DFT results

Crystal & System & Theory & Remark & Shortest Al-Al bond distance [Å] & d$_{max}$(Al–Al) [Å] & Al–Cl bond length to the adsorbate [Å] & Al–Mo bond length to the adsorbate [Å] \\
\hline
adsorbate-free Al(111) & surface Al atom (bonded to 6 Al, and to Cl and Mo of the adsorbate; 0.3 Å above the adsorbate-free surface's top heavy atom) beside the adsorbed product of the step MoCl5 → MoCl4* + Cl*, at a coverage of 0.91/nm² & r2SCAN+rVV10 & the product may have lower forms & 2.82 & 2.88 & 2.31 & 2.95 \\